Computed values

Compound	Space group	Functional	Remark	DOS within ~0.4 eV of EF [states/eV per atom]
VMoNb2Se8	Pm, monoclinic	GGA-PBE	doubtful	0.718